At the r2SCAN+rVV10 level, tBuOH adsorbed on bare Ge(100), with buckled dimers (p(2×2)) (undissociated, 0.78 molecules/nm²) shows a shortest interfacial O-Ge bond, adsorbate O to substrate Ge of 2.12 Å, a largest change in C–O bond distance upon adsorption of 0.055 Å and a maximum adsorption-induced C–C bond length change of -0.010 Å.